DFT results

PmSmO2Cl2 (P4mm)
functional: r²SCAN
electron effective mass mn* (density of states): 0.52 m_e
NC (300 K): 9.5e+18 per cm³
E_CB2 − E_CB1: 0.38 eV
hole effective mass mp*: 2.1 m_e
density of states effective mass of holes: 8.9 m_e
effective valence band density of states (300 K): 6.7e+20 per cm³

NaTiBr4 (P2/m)
functional: r2SCAN+U+rVV10
average QTAIM atomic volume of Na: 9.2 Å3
average QTAIM atomic volume of Ti: 10.6 Å3
average QTAIM atomic volume of Br: 37.1 Å3

BaSn2O3 (C2)
functional: r²SCAN
elastic stiffness constant C46: 2.7 GPa

C26H30Cu2N4O10 (P-1)
functional: r2SCAN+rVV10
elastic stiffness constant C44: 9.4 GPa
elastic stiffness constant C55: 6.8 GPa
elastic stiffness constant C66: 16.7 GPa
elastic stiffness constant C14: 4.4 GPa
elastic stiffness constant C15: -8.0 GPa
elastic stiffness constant C16: -13.8 GPa

Ca2NiRh2 (Immm)
functional: r²SCAN
d ln M/d ln V: 3.41
bulk modulus: 85.9 GPa

C9H13N3OSSn (P21)
functional: r2SCAN + SOC
bandgap (r2SCAN, SOC included): 2.26 eV

Gd2Au (Pnma)
functional: r²SCAN
mean atomic volume: 27 Å³/atom

CrO3 (C2/c)
functional: r2SCAN+rVV10 shifted to the HSE06 gap
refractive index at 3° from [001] at a wavelength of 589 nm: 2.19
refractive index at 589 nm nearly normal to the bc plane: 2.29
refractive index nb at 589 nm: 2.32
measured: CrO3 (Ama2): refractive index = 1.634 (film, at 193 nm)